When MgGaAlSeS2Te in P1 is calculated with GGA-PBEsol, the effective mass of electrons is 0.26 mₑ.

We ran WC on RhYLi2O4 in P2/m (remark: doubtful) and found that its effective mass of electrons is 1.39 mₑ.

We ran HSE on Zn5Mg2S5Te2 in R3m and found that its effective mass of electrons is 0.20 mₑ.

We ran r²SCAN on Pb6S5Se in P-3m1 (remark: doubtful) and found that its effective mass of electrons is 0.17 mₑ.